DFT results

Ga2 Ge1 O4 (Ama2), (100) face, top layer O, then Ga, from the bulk band edges
functional: r2SCAN
ionization potential: 6.78 eV

Al2 Cu3 Ga1 Se6 (C2), point defect V_Se, multiplicity 4, Wyckoff letter c, fractional position 0.08, 0.12, 0.17
functional: r2SCAN with HSE06 band edges
unpaired electrons (charge +2): 0.00
unpaired electrons (charge 0): 0.00
unpaired electrons (charge -1): 1
unpaired electrons (charge -2): 0.00

hexagonal diamond silicon (P6_3/mmc), (10-10) face, top layer Si, then Si
functional: r2SCAN
surface energy: 1.35 J/m2
experimental value: Si (Fd-3m): surface energy = 1.24 J/m² (single crystal, solid-vapour)

Ca1 Ir2 P2 (P3_221), (10-10) face, top layer P, then Ir
functional: r2SCAN
work function: 4.73 eV

KNaEuNbO5 (P4/nmm), (101) surface, ending in half a plane of Na over 2 O, from the bulk band edges
functional: r2SCAN
electron affinity: 3.43 eV

β-Si3N4 (P63/m), Si on N's site next to Si on N's site
functional: HSE06
remark: Si_N–Si_N(-4) may not be converged; some electrons of Si_N–Si_N(-4) may be the host's own
binding energy (positive if they attract) (Fermi level at the conduction band's bottom): 0.96 eV

Ti0.75V0.25O2 (Pbca), random solid solution
functional: r2SCAN
formation energy: -3.14 eV/atom

Al3 Co1 (Pnma), (010) face, top layer Al, then CoAl
functional: r2SCAN
tensile surface stress averaged over directions: 1.0 N/m